{"formula": "MgZnAs2", "sg": "Pca21", "xc": "HSE", "computed energy band gap [eV]": 1.04}